Calculated properties

InGaZnO4 in the amorphous state, O atom (of those within 4 Å) whose 1s level changes most at an O vacancy (charge +2)
functional: r²SCAN with a full core hole
remark: such values missed their lab check; a learned potential made the glass; some sites include a lasting rearrangement of the glass
onset of the O K-edge absorption (where the cross-section reaches 0.25 Mb, with 1 eV broadening, calibrated to ZnO's measured peak, mean over the 3 sites where it's bonded to 1 In and 2 Zn): 531.58 eV
centroid of the O K-edge absorption (over 528 to 548 eV, with 1 eV broadening, calibrated to ZnO's measured peak, mean over 64 sites): 538.46 eV
centroid of the O K-edge absorption (over 528 to 548 eV, with 1 eV broadening, calibrated to ZnO's measured peak, lowest of 64 sites): 537.96 eV
centroid of the O K-edge absorption (over 528 to 548 eV, with 1 eV broadening, calibrated to ZnO's measured peak, highest of 64 sites): 539.05 eV
scatter (1σ) of the centroid of the O K-edge absorption (over 64 sites): 0.26 eV
centroid of the O K-edge absorption (over 528 to 548 eV, with 1 eV broadening, calibrated to ZnO's measured peak, mean over the 3 sites where it's bonded to 2 Ga and 2 Zn): 538.71 eV